Simulation summary

Al4SnO8 [C2/m], substitutional Pb impurity at the Al site (Pb_Al) (6-fold site), doped with 8.33% lead by AM05 → net magnetic moment of the simulation cell (spin only) 0.926 μ_B, highest spin magnetic moment among all atomic sites 0.252 μ_B
ZrPtGe2 [Pmn21], (100) face, film thickness 4.1 Å by PBEsol → density of states within about 0.2 eV of the Fermi energy 0.623 states/eV per atom
Si3C [P-4m2], neutral Si interstitial, 32-atom cell, Si-rich by PET-OMat-S (machine-learned potential) → energy of formation 1.99 eV
Ta2NiS5 [Cmcm], two-dimensional crystal, 1L by PBE+D3(BJ) → electron work function 5.48 eV